Computed values

Calculations on the (110) face of ordered Hf0.5Zr0.5N (space group #123) (4.5 Å thin film) with PBEsol yield a mean NN distance of 2.196 Å, a height difference between the highest and lowest nuclei in the film of 2.348 Å and a shortest interatomic distance of 2.156 Å.
Calculations on SrLaBi (space group I4/mmm) with PET-OMat-S (machine-learned potential) yield a lowest optical phonon frequency at Γ (imaginary shown as negative) of 49.88 1/cm.
Calculations on the (010) face of Ge2N2O (space group #36) (8.8 Å thin film) with PBE+D3(BJ) yield an electron affinity (EA) of 5.03 eV.
With PBEsol, we obtain for a sheet of HfSnS4 (space group C2/m) (2 layers) an E_vac − E_VBM of 6.52 eV.
Calculations on TaAsP (space group #12) with PBEsol (remark: without LO-TO splitting) yield a highest phonon wavenumber at q = 0 (without LO–TO splitting) of 419 1/cm.
With RPBE, we obtain for a (110)-oriented film of NaBi (around 12 Å thick, {100} surface in the parent cubic setting, substitutional Cd on the outermost Na sites) (remark: doubtful) a DOS near EF (about ±0.2 eV) of 0.352 states/eV per atom.
With SCAN, we obtain for HfZrBr8 (space group P2) (remark: doubtful) an effective mass of electrons of 5.47 m_e.
With PBEsol, we obtain for the (010) face of CuAl3 (space group #166) (7.0 Å thin film) an E_vac − EF of 4.19 eV.
With PBEsol, we obtain for a neutral P vacancy defect (Vac_P) in AlP (space group #44) (32-atom supercell at -1% equibiaxial strain parallel to (110), Al-rich growth conditions) a formation enthalpy of 2.95 eV.
Calculations on a nanosheet of GeSSe (space group #156) (2 monolayers) with PBE+D3 (remark: doubtful) yield an E_vac − EF of 5.52 eV.
With r²SCAN, we obtain for a nanosheet of AlN an electron affinity (EA) of 2.09 eV.
Calculations on Pb4SSe2Te (space group C2/m) with MACE-MPA-0 (machine-learned potential) yield a heat of formation of -0.52 eV/atom.
Calculations on the (010) face of HfMoP2 (space group #44) (8.6 Å thin film) with PET-MAD-S 1.6 (machine-learned potential) yield a surface energy γ of 2.45 J/m2.
Calculations on AgCuAl3 (space group #156) with PBEsol yield a lowest optical phonon frequency at Γ (imaginary shown as negative) of 94.31 1/cm.
With r²SCAN, we obtain for a Rb-for-K substitution in tetragonal potassium acid fluoride (site fraction 1/8) a lattice parameter along the a axis of 5.636 Å, a c of 6.774 Å, a mean dopant–neighbour distance over the 8 closest atoms of 2.824 Å and a lattice volume change on a per-atom basis of 2.068 %.
With PBE, we obtain for ZrVF6 (space group #139) a maximum local spin moment of 2.863 Bohr magnetons.
With PBE, we obtain for the (11-20) face of AgIn (space group #156) (8.2 Å thin film) an E_vac − EF of 3.92 eV.
With PBEsol, we obtain for the (11-20) face of MgCd3Se2Te2 (space group #156) (6.8 Å thin film) a calculated minimum direct energy gap of 1.807 eV.
Calculations on a neutral Si vacancy defect (Vac_Si) (site 2 of 2) in ordered Ge0.5Si2.5N4 (space group #82) (28-atom supercell) with PBE yield a net spin magnetic moment per cell of 4 Bohr magnetons and a maximum local spin moment of 0.480 Bohr magnetons.
With BLYP, we obtain for the (001) face of B20 RuGe (space group #198) (7.2 Å thin film) an E_vac − EF of 4.31 eV.
With LDA+SOC, we obtain for HfTa2NbC4 (space group Cmmm) a DOS near EF (about ±0.4 eV) of 0.315 states/eV per atom.
With PET-OMat-S (machine-learned potential), we obtain for a neutral Ta vacancy defect (Vac_Ta) in Ta6CN2 (space group #149) (vs. pure elements, 27 atoms/cell) a formation enthalpy of 3.33 eV.
Calculations on RuCoSi2 (space group #123) with PBEsol (remark: without LO-TO splitting) yield a highest phonon wavenumber at q = 0 (without LO–TO splitting) of 468 1/cm.
With HSE06, we obtain for the (010) face of Pb3Sn2S5 (space group #12) (8.4 Å thin film) an E_vac − E_VBM of 4.92 eV.